DFT results

formula & space group & method & coherence fraction κC/(κP + κC) at room temperature in vdW-corrected r2SCAN [%] & r2SCAN+vdW average phonon linewidth-to-frequency ratio at room temperature [%] & r2SCAN BTE mean free path Λ50 at 50% thermal conductivity accumulation at room temperature [nm] & r2SCAN-BTE orientationally averaged lattice thermal conductivity at room temperature in the isotopically pure limit [W/m-K] & relative weight of four-phonon processes in the scattering of heat-conducting phonons at room temperature (r2SCAN Boltzmann transport) [%] & largest principal value of the r2SCAN BTE lattice thermal conductivity tensor at room temperature [W/m-K] \\
\hline
K3Al2As3 & P21/m & r2SCAN+rVV10 & 15 & 2.8 & 9.7 & 1.25 & 10 & 1.71 \\
KBa4Bi3O & I4/mcm & r2SCAN+rVV10 & 9 & 1.8 & 27.1 & 1.01 & 15 & 1.04 \\